Computed values

[MS-B86bl] monoclinic TaNbPdSe₆ (Cm, monoclinic), on the lattice of TaNbPdS6: density of states within about 0.2 eV of the Fermi energy = 0.203 states/eV per atom
[MS0] CaPd2SiP (I4mm): density of states within about 0.2 eV of the Fermi energy = 0.418 states/eV per atom
[rSCAN] rhombohedral Hf₃In₂ (R3̄m, rhombohedral), at 1 GPa: density of states within about 0.2 eV of the Fermi energy = 0.887 states/eV per atom
[DFT (r2SCAN)] hexagonal CoCuSn₃ (P6₃mc, hexagonal): density of states within about 0.2 eV of the Fermi energy = 0.370 states/eV per atom
[optPBE-vdW] tetragonal Sc₆In₂CN (P4/mmm, tetragonal): density of states within about 0.2 eV of the Fermi energy = 0.395 states/eV per atom
[DFT (r2SCAN)] trigonal Fe₆CAs₂ (P3̄1m, trigonal), at 10 GPa: density of states within about 0.2 eV of the Fermi energy = 0.762 states/eV per atom, degree of spin polarisation around EF = -35.17 %, largest local magnetic moment (spin contribution) = 2.159 Bohr magnetons
[rev-vdW-DF2] trigonal TlGaSTe (P3m1, trigonal): density of states within about 0.2 eV of the Fermi energy = 0.140 states/eV per atom
[mBEEF] hexagonal Hf₃Rh₂PdAl₃ (P6̄2m, hexagonal), -3% biaxial strain in the (0001) plane, other dimensions held: density of states within about 0.2 eV of the Fermi energy = 0.417 states/eV per atom
[PBEsol+D3(BJ)-ATM] 1T-NbTe₂: density of states within about 0.2 eV of the Fermi energy = 0.614 states/eV per atom, ⟨vF⟩ = 4.905 10⁵ m/s
[hybrid DFT (HSE06)] tetragonal SrAu₃Pb (P4/nmm, tetragonal), on the lattice of SrAu3Ge: density of states within about 0.2 eV of the Fermi energy = 0.372 states/eV per atom
[MS-B86bl] cubic MnPd₂Li (Fm3̄m, cubic): density of states within about 0.2 eV of the Fermi energy = 0.240 states/eV per atom, ⟨vF⟩ = 8.438 10⁵ m/s, degree of spin polarisation around EF = -2.48 %, largest local magnetic moment (spin contribution) = 4.087 Bohr magnetons
[DFT (PBEsol)] BaSrAu3 (Amm2): density of states within about 0.2 eV of the Fermi energy = 0.459 states/eV per atom